Relaxed structures from a DFT study of InAlP2 (P-4m2) with Si on 3.12% of the In sites (3.4×10²⁰ cm⁻³); ordered alloy, periodic array of neutral dopants, at the undoped r2SCAN lattice

They can include metastable forms, forms that only their symmetry keeps from distorting, and reference structures, such as a clean host or a free molecule. Many lattices were held, and may come from another functional.

A doped cell (32 Al, 31 In, 64 P and 1 Si atoms), relaxed in r2SCAN on the undoped crystal's lattice:
128
Lattice="16.0655 0 0 0 16.0655 0 8.0328 8.0328 11.3876" pbc="T T T"
Si 0 0 0
In 8.033 0 0
In 4.023 4.023 0
In 8.033 4.018 -0.001
In 12.042 4.023 0
In 0 8.033 0
In 4.018 8.033 0.001
In 8.033 8.033 0
In 12.048 8.033 0.001
In 4.023 12.042 0
In 8.033 12.048 -0.001
In 12.042 12.042 0
In 3.987 16.066 0.02
In 12.079 16.066 0.02
P 16.066 1.837 1.413
P 16.066 14.228 1.413
P 16.066 5.997 1.546
P 16.066 10.069 1.546
P 4.025 2.014 1.551
P 8.033 2.01 1.553
P 12.041 2.014 1.551
P 4.017 6.026 1.555
P 8.033 6.025 1.553
P 12.049 6.026 1.555
P 4.017 10.04 1.555
P 8.033 10.041 1.553
P 12.049 10.04 1.555
P 4.025 14.051 1.551
P 8.033 14.055 1.553
P 12.041 14.051 1.551
Al 2.007 6.017 2.844
Al 6.026 6.025 2.847
Al 10.039 6.025 2.847
Al 14.059 6.017 2.844
Al 2.007 10.049 2.844
Al 6.026 10.041 2.847
Al 10.039 10.041 2.847
Al 14.059 10.049 2.844
Al 2.008 14.094 2.811
Al 14.058 14.094 2.811
Al 2.008 18.037 2.811
Al 14.058 18.037 2.811
Al 6.03 14.056 2.853
Al 10.035 14.056 2.853
Al 6.03 18.075 2.853
Al 10.035 18.075 2.853
P 6.023 4.019 4.143
P 10.042 4.019 4.143
P 14.072 3.991 4.113
P 18.059 3.991 4.113
P 6.024 8.033 4.142
P 10.041 8.033 4.142
P 14.058 8.033 4.139
P 18.073 8.033 4.139
P 6.023 12.046 4.143
P 10.042 12.046 4.143
P 14.072 12.075 4.113
P 18.059 12.075 4.113
P 6.025 16.066 4.14
P 10.04 16.066 4.14
P 14.059 16.066 4.137
P 18.072 16.066 4.137
In 12.055 4.022 5.694
In 16.066 4.014 5.69
In 20.076 4.022 5.694
In 4.018 8.033 5.698
In 8.033 8.033 5.691
In 12.047 8.033 5.698
In 16.066 8.033 5.694
In 12.055 12.043 5.694
In 20.076 12.043 5.694
In 8.033 12.052 5.695
In 16.066 12.051 5.69
In 4.019 16.066 5.693
In 8.033 16.066 5.694
In 12.046 16.066 5.693
In 16.066 16.066 5.696
In 8.033 20.079 5.695
P 16.066 6.025 7.249
P 16.066 10.04 7.249
P 8.033 14.058 7.247
P 12.052 14.056 7.245
P 16.066 14.057 7.246
P 20.079 14.056 7.245
P 8.033 18.073 7.247
P 12.052 18.075 7.245
P 16.066 18.074 7.246
P 20.079 18.075 7.245
P 8.033 6.027 7.25
P 12.024 6.039 7.274
P 20.107 6.039 7.274
P 8.033 10.039 7.25
P 12.024 10.026 7.274
P 20.107 10.026 7.274
Al 14.05 6.026 8.543
Al 18.081 6.026 8.543
Al 14.05 10.04 8.543
Al 18.081 10.04 8.543
Al 6.023 14.063 8.535
Al 10.042 14.063 8.535
Al 14.058 14.059 8.541
Al 18.074 14.059 8.541
Al 6.023 18.068 8.535
Al 10.042 18.068 8.535
Al 14.058 18.072 8.541
Al 18.074 18.072 8.541
Al 6.061 10.04 8.577
Al 10.005 10.04 8.577
Al 6.061 22.091 8.577
Al 10.005 22.091 8.577
P 14.03 8.033 9.842
P 18.101 8.033 9.842
P 14.058 12.049 9.832
P 18.073 12.049 9.832
P 10.047 12.058 9.836
P 22.084 12.058 9.836
P 10.043 16.066 9.835
P 14.058 16.066 9.835
P 18.073 16.066 9.835
P 22.088 16.066 9.835
P 10.047 20.074 9.836
P 14.058 20.082 9.832
P 18.073 20.082 9.832
P 22.084 20.074 9.836
P 9.87 8.033 9.974
P 22.261 8.033 9.974
In 8.033 12.02 11.367
In 8.033 20.111 11.367
